| Crystal | Functional | Remark | Harmonic heat capacity at 100 K [J g⁻¹ K⁻¹] | Harmonic heat capacity at 150 K [J g⁻¹ K⁻¹] | Harmonic heat capacity at 200 K [J g⁻¹ K⁻¹] | Harmonic heat capacity at 250 K [J g⁻¹ K⁻¹] | Harmonic heat capacity at 300 K [J g⁻¹ K⁻¹] | Harmonic heat capacity at 400 K [J g⁻¹ K⁻¹] |
|---|---|---|---|---|---|---|---|---|
| a-(B2O3)0.406(CaO)0.551(Al2O3)0.043 | r2SCAN+rVV10 | a learned potential made the glass | 0.319 | 0.482 | 0.610 | 0.715 | 0.803 | 0.936 |